Computed values

Mo on W's site in free-standing monolayer WSe2 (2H) under 2% biaxial compression; rev-vdW-DF2 (remark: not checked against measurements); charge-neutral formation energy with respect to bcc molybdenum and bcc tungsten: -0.38 eV
gas-phase oxidative addition Rh(C2H4)(acac) + GeH4 → RhH(C2H4)(GeH3)(acac), acac: acetylacetonate; PW6B95-D3(BJ)//ωB97X-D3(BJ) (remark: the same calculation in ωB97M-V missed its lab check on transition metals' reaction enthalpies; the bond is only partly broken in the product); ΔH of reaction at 298 K: -135.5 kJ/mol
bare Ge(100), with buckled dimers (p(2×2)), reaction ZrCp(NMe2)3 → Zr(C5H5)(NMe2)2* + NMe2* (dissociative adsorption), 1.28 nm² cell; RPBE//r2SCAN+rVV10 (remark: not checked against measurements); energy change on going from the separated reactants to the product: 0.16 eV; ΔE_rxn from the separated reactants to the product, at the most favourable site found: 0.12 eV
bare β-Si3N4(10-10), C atom (in C6H6N; bonded to H and 2 C, and to Si of the surface) of reacted aniline (split into C6H6N (on Si) and H (on N)), coverage 0.76 per nm²; r2SCAN ΔSCF on r2SCAN+rVV10 geometries (remark: not checked against measurements; other products may be lower); initial-state part of the C 1s shift (relative to C bonded to H and 2 C in gaseous aniline, C-C 1.39 to 1.40 Å): 2.77 eV
bare w-ZnO(10-10), ordered monolayer of the carboxylic acid C9H18O2 (R-COOH → RCOO* + H*, R = octyl, H* on a surface anion), 4.47 molecules/nm², 3 per cell; rev-vdW-DF2; N_gauche in the tails: 0 per cell; avg. no. of bonds to substrate: 1.33 per molecule; average O(molecule)–Zn(surface) bond distance: 1.96 angstrom
cubic ordered Mg0.75Cd0.25Te in P-43m, cubic, Ir on the Mg site, alloy with an ordered atomic arrangement; DD-RSH-CAM; PL FWHM (300 K, hole capture, initial charge -1): 0.32 eV
clean TiN(100) surface, F atom (in F4W; bonded to W, and to Ti of the surface; one of 4 alike) of the adsorbed product of the step WF5* → WF4* + F* (earlier: WF6 dissociates at its bond to F), adsorbed at an areal density of 0.86/nm²; RPBE ΔSCF on r2SCAN+rVV10 geometries (remark: not checked against measurements; the product may have lower forms); ΔBE(F 1s) vs. F bonded to W in WF6(g) (adsorbate-free surface work function Φ added): -5.43 eV
complex of Si(CH3)2(OCH3)2 with Al(CH3O)(CH3)2 formed when Si(CH3)(OCH3)3 and Al(CH3)3 exchange ligands in the gas phase, multiplicity = 1; PBE0-D3(BJ)//ωB97X-D3(BJ) (remark: not checked against measurements); relative enthalpy ΔH at 298 K (isolated reactants taken as zero): -117.3 kJ/mol
SiO2(101) (α-cristobalite, 4.9 single silanols/nm²), band of the Ru-N stretch of NH2 bonded to N and Ru (mixed with the skeletal bend at NH bonded to N and Ru; one mode per cell) at the reacting site after the step O-Ru(EtCp)* + N2H4 → O-Ru(NHNH2)* + EtCpH (earlier: Ru(EtCp)(dmpd) binds at O-H and loses dmpd as Hdmpd; dmpd = 2,4-dimethylpentadienyl), lateral cell size 1.6 nm²; rev-vdW-DF2 (remark: such values missed their lab check in r2SCAN+rVV10; the product may have lower forms; less sure, as it couples to atoms that were held); harmonic frequency: 443 cm⁻¹
(-111) surface of HfF4, reaction HfH2* + F* + H2(g) → HfH3* + HF(g) at a top Hf atom (originally bonded to 6 F), lateral cell area of 1.78 nm²; ωB97M-V//r2SCAN+rVV10 (remark: not checked against measurements); reaction energy for uptake of the ligand: 1.99 eV
β-Ga2O3 in C2/m, Mn on Ga's site, charge -1, spin 5/2, on the Ga site with 6 O at a mean 2.00 Å, about Cs symmetry, nucleus: Ga with 4 O at 1.80 to 1.87 Å, 3.37 Å from the atom with the most spin, mean of 2 alike; HSE06 (remark: the isotropic part lacks core polarization); isotropic hf interaction constant a of ⁶⁹Ga: 8.64 MHz; dipolar hyperfine coupling T(⁶⁹Ga) (A∥ = A_iso + 2T): 0.50 MHz
Nb at the (10-13)[1-210] symmetric tilt grain boundary of hcp Ru, 1 solute atom per 0.67 nm²; RPBE (remark: only its sign in r2SCAN was checked against measurements); change in ideal work of separation per segregant atom, Rice-Wang thermodynamic model, segregant at its most favourable site on either fracture surface (negative if embrittling): 0.15 eV
amorphous In-Ga-Zn-O (In:Ga:Zn = 1:3:2), O atom (bonded to 2 In and 2 Ga; 3.33 Å from the defect) at an O vacancy (charge +2; the missing O was bonded to 1 In and 2 Ga; nearest metals In at 2.2 Å, Ga at 2.4 Å, Ga at 2.8 Å, Ga at 2.9 Å and Zn at 3.0 Å); r2SCAN (remark: such values missed their lab check; a learned potential made the glass); ¹⁷O QCC (C_Q): 3.10 MHz; η (EFG): 0.25
gaseous AsH2(iPr), name: isopropylarsine; binary-encounter-Bethe (BEB) theory on G0W0 levels//ωB97X-D3(BJ) (remark: not checked against measurements); total electron impact ionisation cross-section at 10 eV: 0.130 Å²; total electron impact ionisation cross-section at 12 eV: 0.656 Å²; total electron impact ionisation cross-section at 15 eV: 2.31 Å²; total electron impact ionisation cross-section at 20 eV: 5.65 Å²; total electron impact ionisation cross-section at 30 eV: 10.3 Å²; total electron impact ionisation cross-section at 50 eV: 13.5 Å²
wurtzite AlN, Pd on the Al site, charge +2, spin 1/2, about Cs symmetry, nucleus: N with 3 Al at 1.90 to 1.95 Å and 1 Pd at 1.98 Å, 1.98 Å from the atom with the most spin, mean of 2 alike; r2SCAN on HSE06 geometries (remark: in a test radical the isotropic part was over 25% off the all-electron value); a_iso(¹⁴N): 18.5 MHz; dipolar hyperfine coupling T of ¹⁴N (A∥ = A_iso + 2T): 12.8 MHz
Si0.5Ge0.5(100)-(2×1):H surface with one H bonded to each dimer atom, recoil ejection of GeH from the surface, COM kick to GeH along the outward normal, E_recoil = 9.832 eV, 3 Ge-Si bonds to slab, group's Ge at depth 1.49 Å from topmost atom, A_cell = 1.22 nm², T = 0 K, one run; r2SCAN molecular dynamics; z(10.2 fs) − z(0) for GeH: 0.51 angstrom; z(21.53 fs) − z(0) for GeH: 1.03 angstrom; z(34.14 fs) − z(0) for GeH: 1.52 angstrom; z(49.46 fs) − z(0) for GeH: 2.01 angstrom; z(67.21 fs) − z(0) for GeH: 2.51 angstrom; z(87.93 fs) − z(0) for GeH: 3.00 angstrom
N/NiSi(010) (single adatom, clean surface, Pnma setting with b shortest); transition-state theory on RPBE with r2SCAN+rVV10's prefactor (remark: the same calculation in r2SCAN+rVV10 missed its lab check on barriers; probably depends on the cell's size; the thin slab distorts; the surface is metastable, as it has a lower form); adatom hop rate per path along the easy diffusion direction at 25 °C: 2.3e-14 s⁻¹; adatom hop rate per path along the easy diffusion direction at 100 °C: 5.3e-09 s⁻¹; adatom hop rate per path along the easy diffusion direction at 250 °C: 0.0070 s⁻¹; adatom hop rate per path along the easy diffusion direction at 400 °C: 18 s⁻¹
amorphous In-Zn oxide (In:Zn = 1:3), O atom (bonded to 4 Zn; 3.46 Å from the defect) at an O vacancy holding one H (charge -1; as H on metal; the missing O was bonded to 1 In and 3 Zn; nearest metals Zn at 1.9 Å, Zn at 2.1 Å, Zn at 2.1 Å, In at 2.2 Å and Zn at 3.1 Å); r2SCAN (remark: such values missed their lab check; a learned potential made the glass; it may ionize in a larger cell; metals trap two of the electrons, and in HSE06 such forms are almost never as stable as charge +1); ¹⁷O QCC (C_Q): -3.52 MHz; η (EFG): 0.64
ordered Hf0.5Zr0.5O2 in Pc, monoclinic, complex of an O vacancy and Si on the Hf site, polar orthorhombic phase, Hf and Zr in alternate (001) planes, charge 0, at a 3-fold site of O, C1 symmetry, atom: the defect's Si, with 3 O and 1 Hf as neighbours; r2SCAN (remark: the structure may be metastable in r2SCAN); highest single-atom vibrational wavenumber with all other atoms frozen: 512 cm⁻¹; Einstein-oscillator wavenumber ν̃_E for one atom vibrating along its second-stiffest axis in an otherwise rigid lattice: 488 cm⁻¹; lowest principal Einstein frequency of the atom with the rest of the lattice held fixed: 336 cm⁻¹
amorphous In-Ga-Zn-O (In:Ga:Zn = 5:1:6), O atom (bonded to 2 In and 2 Zn; 2.83 Å from the defect) at an O vacancy (charge 0; the missing O was bonded to 4 Zn; nearest metals Zn at 1.5 Å, Zn at 1.6 Å, Zn at 1.7 Å, Zn at 2.9 Å and Zn at 3.2 Å); r2SCAN (remark: such values missed their lab check; a learned potential made the glass); ¹⁷O QCC (C_Q): 2.08 MHz; η (EFG): 0.45
hexagonal Pd2Si in P-62m, hexagonal, Sc on the Pd site, lowest-energy inequivalent site; optB86b-vdW on r2SCAN geometries (remark: not checked against measurements); heat of solution of scandium (references: bulk Sc and bulk Pd): -0.84 eV
Al3Ti in I4/mmm, Ti on Al's site paired with interstitial Al, lowest such form found, D022 structure; RPBE + dilute-defect thermodynamics (remark: not checked against measurements); effective formation energy at 300 °C in the stoichiometric crystal: 3.32 eV; E_f^eff (300 °C, 0.2 at.% excess Al): 4.24 eV; E_f^eff (300 °C, 0.2 at.% excess Ti): 2.40 eV
cubic ordered In0.25Al0.75As in P-43m, cubic, Ge on the Al site, alloy with an ordered atomic arrangement; HSE06 (remark: this method missed its lab check); (+1/0) defect level above the top of the valence band: 1.69 eV; (+1/0) defect level below the bottom of the conduction band: 0.46 eV; (0/-1) defect level above the top of the valence band: 2.00 eV; (0/-1) defect level below the bottom of the conduction band: 0.15 eV
α-Al2O3 in R-3c, rhombohedral, Bi on the Al site, charge +1, spin 1/2, about C3 symmetry, nucleus: Al with 6 O at 1.82 to 2.00 Å, 3.43 Å from the atom with the most spin, mean of 3 alike; DD-PBE0 on HSE06 geometries; ²⁷Al CQ: -4.70 MHz; net unpaired spin inside the atomic Voronoi polyhedron: -0.001 electrons